DFT results

Crystal  Space group  Theory  Remark  Result  expt.
LiCaTeI  P-3m1, no. 164  hybrid DFT (HSE06)  -  theoretical smallest valence-to-conduction band separation at the same k-point 4.31 eV  -
Y<sub>2</sub>S<sub>3</sub>  R-3m, no. 166  r²SCAN+D4  -  ρ<sub>calc</sub> 3.55 g/cc; formation energy ΔE<sub>cp</sub> relative to the most competing phases 103 meV atom⁻¹  Y2S3 (monoclinic, P21/m): density = 3.87 g/cm³ (theoretical density)
monazite-type NdAsO<sub>4</sub>  -  DFT (r2SCAN)  4f moments left out  net magnetization 0.00 μB per atom  -
Ta<sub>2</sub>O<sub>5</sub>  Pm-3m, no. 221  DFT (r2SCAN)  -  E<sub>ST</sub> (electron) 0.27 eV; electron polaron level below the CBM 1.75 eV; electron self-trapping energy at a metal or metalloid site 0.27 eV  -
ordered In<sub>0.875</sub>Al<sub>0.125</sub>P(1 1 0) slab  F-43m, no. 216  the study of adsorption in HSE06 (starting from r²SCAN+rVV10's structures)  -  DFT-HSE06 adsorption energy of atomic oxygen 0.13 eV; DFT-HSE06 adsorption energy of atomic sulfur 0.07 eV; E<sub>ads</sub>(O) − E<sub>ads</sub>(S) (HSE06) 0.06 eV  -
ordered ZnSn<sub>0.5</sub>Ge<sub>0.5</sub>P<sub>2</sub>  I-4, no. 82  G0W0@r²SCAN (with r²SCAN's spin-orbit coupling added)  -  theoretical E<sub>g</sub>^dir (G0W0+SOC) 1.98 eV; theoretical E<sub>g</sub>,dir − E<sub>g</sub> (G0W0+SOC) 0.07 eV  -
La<sub>8</sub>O<sub>8</sub>NS<sub>2</sub>F(1 1 -2) slab  P2/m, no. 10  G0W0@r²SCAN, with the vacuum from r²SCAN  -  ionisation potential of the most stable crystal face from one-shot GW 4.75 eV; E<sub>vac</sub> − E<sub>CBM</sub> (G_0W_0) 1.19 eV  -
ZnHfN<sub>2</sub>  P3m1, no. 156  a calculation of effective masses (r²SCAN on HSE06's structure, without spin-orbit coupling)  -  VB1–VB2 splitting at the VBM 0.00 eV  -